Calculated properties

Calculations on a surface Rh atom (bonded to 9 Rh, and to N of the adsorbate; 0.1 Å above the adsorbate-free surface's top heavy atom) beside intact adsorbed pyrrole on clean Rh(111) surface (coverage 1.01 per nm²) with r²SCAN on r²SCAN+rVV10 geometries yield a Bader effective charge of rhodium in the ground state of 0.10 e and an atoms-in-molecules (AIM) charge on Rh with the core vacancy present and its charge counted of -0.02 e.